Simulation summary

rhombohedral CoO3Ru in R-3, no. 148; HSE06; net magnetization: 0.2 μ_B/atom
tetragonal CdMnSi in P4/nmm, no. 129, lattice fixed to that of MgMnSi; OFR2; net magnetization: 0.7 μ_B/atom
tetragonal Fe4NiPd3 in I4/mmm, no. 139, +1.6% (001) biaxial strain; MGGAC; net magnetization: 1.8 μ_B/atom
Hf2TaMn3 in R-3m; vdW-DF-C09; net magnetization: 0.4 μ_B/atom